First-principles data

Within transition-state theory on r2SCAN+rVV10, the reaction Ru(tmm)(CO)3 → Ru(tmm)(CO)2* + CO* (Ru(tmm)(CO)3 = tricarbonyl(trimethylenemethane)ruthenium) at a full inhibitor layer of iodoethane (bound by EtI → C2H5* + I*; 1.7 per nm²) on clean (100)-oriented TiN surface (1.78 nm² cell, gas at 10 Pa) (remark: not checked against measurements; an unconfirmed saddle; with estimated vibrations) is found to have a log10 of the reverse rate constant in s⁻¹ at 250 °C of -0.6.